Calculated properties

1. gas-phase reaction Bi(NEtMe)3 + NH3 → Bi(NH2)(NEtMe)2 + HNEtMe: PBE0-D3(BJ) magnitude of the transition state's imaginary frequency 950 cm-1, N-H distance in the transition state (breaking bond) 1.392 Å, Bi-N distance in the transition state (breaking bond) 2.326 Å, N-H distance in the transition state (forming bond) 1.200 Å, Bi-N distance in the transition state (forming bond) 2.558 Å
2. Sn(NMe2)4 adsorbed on Si(100)-(2×1), with one H on each dimer atom, coverage 0.85 per nm², reacted: split into SnC6H18N3 (on Si) and C2H6N (on Si), 1 Sn-N bond opened: HSE06-D3//r²SCAN+rVV10 (remark: not checked against measurements; other products may be lower) reactive adsorption energy from the gas (negative if exothermic) -1.38 eV
3. RuCl2(CO) adsorbed on Ru(0001) with an I precoverage of 4.9 nm⁻², periodic surface cell of 1.02 square nanometres: rev-vdW-DF2 shortest bond from adsorbate Ru to surface Ru 2.86 Å, shortest bond from adsorbate Cl to surface Ru 2.40 Å, Ru-C bond length within the adsorbate 1.86 Å, C-O bond length within the adsorbate 1.16 Å, longest Ru-Cl bond length within the adsorbate 2.40 Å
4. HfBr4 adsorbed on bare monoclinic WO3(001), coverage 0.92 per nm², intact: RPBE-D3//r²SCAN+rVV10 (remark: not checked against measurements) adsorption energy (negative if bound) -1.04 eV
5. gas-phase EI fragmentation pathway SnBr3I + e⁻ → SnBr2I + Br⁺ + 2e⁻: PBE0-D3(BJ)//ωB97X-D3(BJ) (remark: not checked against measurements) thermochemical threshold energy at 0 K 14.63 eV
6. C2H7NO(aq), singlet, protonated at alcohol O; ligand, in any protonation state: ethanolamine: B3LYP-D4/C-PCM with no outer waters O-H bond length of the most positive H 0.970 Å, zero-point energy 255.5 kJ/mol
7. amorphous Si3N4 film surface with NH2 and NH site densities of 4.3 and 4.3 nm⁻², respectively, reaction N-H* + MoO2Cl2 → N-MoO2Cl* + HCl at a full inhibitor layer of CF3COOH (bound by CF3COOH + NH2* → C2O2F3* + NH3; 3.4 per nm²), less one molecule per cell,, 1.16 nm² periodic slab model: r²SCAN+rVV10 (remark: one patch of a glass that a learned potential made; the slab has a lower form) reacting Mo-N distance at the transition state 2.03 Å, reacting N-H distance at the transition state 1.52 Å, reacting Mo-Cl distance at the transition state 3.46 Å, reacting H-Cl distance at the transition state 1.41 Å
8. wurtzite AlN, O-on-N substitution complexed with an O-on-N substitution, charge-state-specific ground-state geometry: DD-r²SCAN (remark: not checked against measurements) transition level above valence band (0/-2) 6.09 eV, pressure coefficient of the transition level's height above the valence band (0/-2) 16 meV/GPa, pressure coefficient of the transition level's depth below the conduction band (0/-2) 28 meV/GPa
9. amorphous InGaZnO4, O atom (bonded to 1 In and 3 Zn; 2.74 Å from the defect) at interstitial H (charge -1; as H on metal; nearest metals In at 1.9 Å, In at 2.0 Å, Zn at 3.3 Å, Zn at 3.3 Å and Ga at 3.3 Å): r2SCAN meta-GGA (remark: such values missed their lab check; a learned potential made the glass; usually not the lowest form at this charge) quadrupole coupling C_Q of ¹⁷O 1.64 MHz, field-gradient asymmetry η 0.81
10. removal of one chlorine atom from an isolated CHCl3 molecule to leave CHCl2: PBE0-D3(BJ)//ωB97X-D3(BJ) (remark: not checked against measurements) bond dissociation energy at 0 K 3.06 eV
11. C in Fd-3m, Al on C's site, charge 0, spin 1/2, about C3v symmetry, nucleus: Al with 4 C at 1.77 to 1.84 Å, part of the defect, 1.84 Å from the atom with the most spin: DD-PBE0 on HSE06 geometries quadrupole coupling eQVzz/h of ²⁷Al 21.3 MHz, net spin on the atom (in its Voronoi cell) 0.060 electrons
12. amorphous In-Ga oxide (In:Ga = 1:2), O atom (bonded to 1 In and 2 Ga at 1.89 to 2.25 Å), defect-free, quenched sample 2: r²SCAN with semicore states (remark: such values missed their lab check; a learned potential made the glass) quadrupole coupling C_Q of ¹⁷O -3.17 MHz